When a neutral hydrogen vacancy in Mg$_2$H$_2$O$_3$ [P$\bar{3}$m1] (28-atom cell, from the pure elements) is calculated with r2SCAN meta-GGA (remark: doubtful: it includes the strain energy of another functional's geometry), the formation energy is 2.73 eV.

We ran DFT (PBEsol) on a neutral fluorine interstitial in galena (PbS) (32-atom cell, S-rich) and found that its formation energy is -1.86 eV.